Simulation summary

gaseous Al(NMe2)2, name: bis(dimethylamido)aluminium by binary-encounter-Bethe (BEB) theory on G0W0 levels//ωB97X-D3(BJ) (remark: not checked against measurements) → total electron impact ionisation cross-section at 50 eV 20.1 Å², total electron impact ionisation cross-section at 70 eV 20.9 Å², total electron impact ionisation cross-section at 100 eV 20.0 Å², total electron impact ionisation cross-section at 200 eV 15.6 Å², total electron impact ionisation cross-section at 500 eV 9.02 Å², total electron impact ionisation cross-section at 1000 eV 5.43 Å²
gaseous InMe(NiPr2), name: (diisopropylamido)(methyl)indium by binary-encounter-Bethe (BEB) theory on G0W0 levels//ωB97X-D3(BJ) (remark: not checked against measurements) → total electron impact ionisation cross-section at 50 eV 27.5 Å², total electron impact ionisation cross-section at 70 eV 28.9 Å², total electron impact ionisation cross-section at 100 eV 28.0 Å², total electron impact ionisation cross-section at 200 eV 22.1 Å², total electron impact ionisation cross-section at 500 eV 13.0 Å², total electron impact ionisation cross-section at 1000 eV 7.92 Å²
gaseous Nb(NMe2)3, name: tris(dimethylamido)niobium by binary-encounter-Bethe (BEB) theory on G0W0 levels//ωB97X-D3(BJ) (remark: not checked against measurements) → total electron impact ionisation cross-section at 50 eV 32.5 Å², total electron impact ionisation cross-section at 70 eV 33.8 Å², total electron impact ionisation cross-section at 100 eV 32.5 Å², total electron impact ionisation cross-section at 200 eV 25.5 Å², total electron impact ionisation cross-section at 500 eV 14.8 Å², total electron impact ionisation cross-section at 1000 eV 8.95 Å²
gaseous AlHEt, name: ethylhydridoaluminium by binary-encounter-Bethe (BEB) theory on G0W0 levels//ωB97X-D3(BJ) (remark: not checked against measurements) → total electron impact ionisation cross-section at 50 eV 10.2 Å², total electron impact ionisation cross-section at 70 eV 10.3 Å², total electron impact ionisation cross-section at 100 eV 9.66 Å², total electron impact ionisation cross-section at 200 eV 7.24 Å², total electron impact ionisation cross-section at 500 eV 4.06 Å², total electron impact ionisation cross-section at 1000 eV 2.42 Å²
gaseous YH(NEtMe)2, name: bis(ethylmethylamido)hydridoyttrium by binary-encounter-Bethe (BEB) theory on Hartree-Fock orbitals with an ωB97M-V threshold (remark: not checked against measurements) → total electron impact ionisation cross-section at 50 eV 24.4 Å², total electron impact ionisation cross-section at 70 eV 25.8 Å², total electron impact ionisation cross-section at 100 eV 25.1 Å², total electron impact ionisation cross-section at 200 eV 19.8 Å², total electron impact ionisation cross-section at 500 eV 11.6 Å², total electron impact ionisation cross-section at 1000 eV 7.02 Å²
gaseous MoCl2(NCMe)2, name: bis(acetonitrile)dichloromolybdenum by binary-encounter-Bethe (BEB) theory on G0W0 levels//ωB97X-D3(BJ) (remark: not checked against measurements) → total electron impact ionisation cross-section at 50 eV 28.3 Å², total electron impact ionisation cross-section at 70 eV 29.1 Å², total electron impact ionisation cross-section at 100 eV 27.8 Å², total electron impact ionisation cross-section at 200 eV 21.6 Å², total electron impact ionisation cross-section at 500 eV 12.5 Å², total electron impact ionisation cross-section at 1000 eV 7.53 Å²
gaseous Ru(OAc), name: (acetato)ruthenium by binary-encounter-Bethe (BEB) theory on G0W0 levels//ωB97X-D3(BJ) (remark: not checked against measurements) → total electron impact ionisation cross-section at 50 eV 14.7 Å², total electron impact ionisation cross-section at 70 eV 15.7 Å², total electron impact ionisation cross-section at 100 eV 15.5 Å², total electron impact ionisation cross-section at 200 eV 12.7 Å², total electron impact ionisation cross-section at 500 eV 7.71 Å², total electron impact ionisation cross-section at 1000 eV 4.73 Å²
gaseous Si(NC4H8), name: (pyrrolidino)silicon by binary-encounter-Bethe (BEB) theory on G0W0 levels//ωB97X-D3(BJ) (remark: not checked against measurements) → total electron impact ionisation cross-section at 50 eV 16.7 Å², total electron impact ionisation cross-section at 70 eV 17.2 Å², total electron impact ionisation cross-section at 100 eV 16.4 Å², total electron impact ionisation cross-section at 200 eV 12.7 Å², total electron impact ionisation cross-section at 500 eV 7.27 Å², total electron impact ionisation cross-section at 1000 eV 4.37 Å²
gaseous MgCp2(OH2), name: aquabis(cyclopentadienyl)magnesium by binary-encounter-Bethe (BEB) theory on G0W0 levels//ωB97X-D3(BJ) (remark: not checked against measurements) → total electron impact ionisation cross-section at 50 eV 29.4 Å², total electron impact ionisation cross-section at 70 eV 30.5 Å², total electron impact ionisation cross-section at 100 eV 29.3 Å², total electron impact ionisation cross-section at 200 eV 22.8 Å², total electron impact ionisation cross-section at 500 eV 13.2 Å², total electron impact ionisation cross-section at 1000 eV 7.99 Å²